Computed values

compound; symmetry; functional; formation energy [eV per atom]
Ir3O6(O2); P2_1/c, monoclinic; r2SCAN; -0.7
MgBeTe2; I-42d, tetragonal; r2SCAN; -0.7